When a Ga atom (bonded to 4 O; 3.01 Å from the defect) at an O vacancy holding two H (charge +2; as one H on metal and a hydroxyl; the missing O was bonded to 3 In and 1 Zn; nearest metals Zn at 1.7 Å, In at 2.2 Å, In at 2.3 Å, In at 2.5 Å and Zn at 3.0 Å) in amorphous InGaZnO4 is calculated with r2SCAN (remark: not checked against measurements; a learned potential made the glass; without the cell's charged background, about 0.2 eV higher per unit of positive charge; with the core hole its sign may differ), the initial-state contribution to the Ga 1s binding energy shift from the average over Ga atoms in the defect-free film is -0.15 eV and the initial-state ΔBE(Ga 1s) vs. the same atom without the defect is -0.04 eV.

When a Ga atom (bonded to 4 O; 3.05 Å from the defect) at an O vacancy (charge +2; the missing O was bonded to 3 Ga; nearest metals Ga at 2.0 Å, Ga at 2.1 Å, Ga at 2.7 Å, Ga at 3.0 Å and Ga at 3.0 Å) in Ga2O3 in the amorphous state is calculated with r2SCAN (remark: not checked against measurements; a learned potential made the glass; without the cell's charged background, about 0.2 eV higher per unit of positive charge; with the core hole its sign may differ), the initial-state contribution to the Ga 1s binding energy shift from the average over Ga atoms in the defect-free film is -0.19 eV and the initial-state ΔBE(Ga 1s) vs. the same atom without the defect is -0.09 eV.

We ran r2SCAN on a Ga atom (neighbours O at 1.82, 1.82, 1.83 and 1.95 Å; nearest metal In at 3.08 Å) in a-InGaO (In:Ga = 2:1) (defect-free, melt-quenched sample 2) (remark: not checked against measurements; a learned potential made the glass) and found that its initial-state contribution to the Ga 1s binding energy shift from the average over Ga atoms in the defect-free film is -0.02 eV.

When a Ga atom (bonded to 4 O; 2.39 Å from the defect) at an O vacancy (charge +2; the missing O was bonded to 3 Ga; nearest metals Ga at 2.4 Å, Ga at 2.5 Å, Ga at 2.6 Å, Ga at 2.8 Å and Zn at 3.0 Å) in a-GaZnO (Ga:Zn = 2:1) is calculated with r2SCAN (remark: not checked against measurements; a learned potential made the glass; includes a lasting rearrangement of the glass; without the cell's charged background, about 0.2 eV higher per unit of positive charge; with the core hole its sign may differ), the initial-state contribution to the Ga 1s binding energy shift from the average over Ga atoms in the defect-free film is -0.36 eV and the initial-state ΔBE(Ga 1s) vs. the same atom without the defect is -0.01 eV.

We ran r2SCAN on a Ga atom (with a share of the trapped electrons; neighbours O at 1.88, 1.88 and 1.94 Å; nearest metal Ga at 2.58 Å; 1.59 Å from the defect) at an O vacancy (charge 0; the missing O was bonded to 1 In and 2 Ga; nearest metals Ga at 1.5 Å, Ga at 1.6 Å, In at 2.3 Å, In at 3.5 Å and Ga at 3.6 Å) in a-InGaO (In:Ga = 1:1) (remark: not checked against measurements; a learned potential made the glass; includes a lasting rearrangement of the glass; with the core hole its sign may differ) and found that its initial-state contribution to the Ga 1s binding energy shift from the average over Ga atoms in the defect-free film is 0.20 eV and its initial-state ΔBE(Ga 1s) vs. the same atom without the defect is 0.18 eV.

When a Ga atom (neighbours O at 1.83, 1.89 and 1.93 Å; H at 1.55 Å; nearest metal Ga at 3.11 Å; 1.55 Å from the defect) at an O vacancy holding one H (charge -1; as H on metal; the missing O was bonded to 3 Ga; nearest metals Ga at 1.4 Å, In at 2.1 Å, Zn at 2.4 Å, Ga at 3.3 Å and Ga at 3.4 Å) in amorphous indium gallium zinc oxide with an atomic ratio of In:Ga:Zn = 1:3:2 is calculated with r2SCAN (remark: not checked against measurements; a learned potential made the glass; metals trap two of the electrons, and in HSE06 such forms are almost never as stable as charge +1; without the cell's charged background, about 0.2 eV higher per unit of positive charge; with the core hole its sign may differ), the initial-state contribution to the Ga 1s binding energy shift from the average over Ga atoms in the defect-free film is -0.14 eV and the initial-state ΔBE(Ga 1s) vs. the same atom without the defect is -0.23 eV.

When a Ga atom (bonded to 4 O; 3.93 Å from the defect) at an O vacancy (charge 0; the missing O was bonded to 2 In, 1 Ga and 1 Zn; nearest metals Zn at 1.8 Å, In at 1.8 Å, Ga at 2.3 Å, In at 2.6 Å and Zn at 3.3 Å) in amorphous indium gallium zinc oxide with an atomic ratio of In:Ga:Zn = 1:3:6 is calculated with r2SCAN (remark: not checked against measurements; a learned potential made the glass; it may ionize in a larger cell; with the core hole its sign may differ), the initial-state contribution to the Ga 1s binding energy shift from the average over Ga atoms in the defect-free film is -0.21 eV and the initial-state ΔBE(Ga 1s) vs. the same atom without the defect is 0.22 eV.

We ran r2SCAN on a Ga atom (bonded to 4 O; 2.90 Å from the defect) at interstitial H (charge +1; as a hydroxyl; nearest metals In at 2.5 Å, Zn at 2.7 Å, In at 2.8 Å, Ga at 2.9 Å and In at 3.1 Å) in amorphous In-Ga-Zn oxide (In:Ga:Zn = 2:1:2) (remark: not checked against measurements; a learned potential made the glass; without the cell's charged background, about 0.2 eV higher per unit of positive charge; with the core hole its sign may differ) and found that its initial-state contribution to the Ga 1s binding energy shift from the average over Ga atoms in the defect-free film is 0.21 eV and its initial-state ΔBE(Ga 1s) vs. the same atom without the defect is 0.08 eV.